DFT results

Formula; Space group; Method; Result
WC-type niobium mononitride; -; DFT-HSE06; DOS within ~0.4 eV of EF 0.053 states/eV per atom
Pt3Se4S4; R3; GFN1-xTB (tight binding); "DOS within ~0.4 eV of EF 0.467 states/eV per atom; frequency of the highest optical mode at Γ in the computed cell 393.0 cm⁻¹"